DFT results

BiCu3S3 [P212121] was studied in r2SCAN (remark: signs depend on the cell's orientation), where its piezoelectric modulus d14 equals 9.8 pC/N, its piezoelectric modulus d25 equals 4.6 pC/N and its piezoelectric modulus d36 equals 17.6 pC/N. Within HSE06 with spin–orbit coupling, electrons in cubic BaSnO3 [Pm-3m] is found to have a Seebeck coefficient at 600 K and a carrier concentration of 1e+18 cm⁻³ of -380 μV K⁻¹, a Seebeck coefficient at 600 K and a carrier concentration of 1e+19 cm⁻³ of -192 μV K⁻¹ and a Seebeck coefficient at 600 K and a carrier concentration of 1e+20 cm⁻³ of -59 μV K⁻¹. magnesiotaaffeite-2N'2S (Al8BeMg3O16) was studied in r2SCAN, where its ε(0) equals 8. ErNiAl4 [Cmcm] was studied in r2SCAN, where its plasma frequency equals 4.5 eV, its root mean square electron velocity on the Fermi surface equals 0.60 ×10⁶ m/s, its density of states at the Fermi level for both spins equals 0.36 per eV per atom, its electron-phonon interaction constant λ_el-ph equals 0.34, its λ_tr equals 0.35 and its energy below which phonons contribute 50% of the transport coupling constant λ_tr equals 22 meV. Electrons as charge carriers in BaGeO5Sn [C2/c, No. 15] was studied in HSE06 with spin–orbit coupling, where its Seebeck coefficient at 900 K and a carrier concentration of 1e+18 cm⁻³ equals -501 μV K⁻¹, its Seebeck coefficient at 900 K and a carrier concentration of 1e+19 cm⁻³ equals -305 μV K⁻¹ and its Seebeck coefficient at 900 K and a carrier concentration of 1e+20 cm⁻³ equals -130 μV K⁻¹. Within r2SCAN, Bi2K4Zn [C222_1, No. 20] is found to have a refractive index for light polarized along the a axis of 2.347, a refractive index for light polarized along the b axis of 2.293 and a refractive index n_c (E ∥ c) of 2.922. Within r2SCAN, Mg3MnS4 [P2/c] (at 600 K) is found to have a cubic anharmonic force as a percentage of the harmonic force at classical thermal displacements of 27 and a percentage contribution of four-phonon processes to the scattering of heat-carrying phonons of 20. Within HSE06, hafnium(IV) nitride (Hf3N4) [C2/m, No. 12] is found to have a high-frequency dielectric constant of 7.68, a RI of 2.77, an optical birefringence of 0.255, a below-gap reflectance of 0.221 and an α_el of 15.1 Å³ per formula unit.